First-principles data

Within optB88-vdW, HfLa4As5 (#79) is found to have an average DOS within approximately ±0.2 eV of the Fermi level of 0.239 states/eV per atom.
Within r2SCAN+rVV10, CoZr3Ge2 (#62) is found to have an average DOS within approximately ±0.4 eV of the Fermi level of 0.642 states/eV per atom.